Within PBEsol+D3(BJ), a Ge-on-In substitution (Ge_In) (site 1 of 5) in In₅GaP₆ in Pm, no. 6 (1 in 10) (remark: doubtful: it includes the strain energy of another functional's geometry) is found to have a substitution energy of 1.0 eV.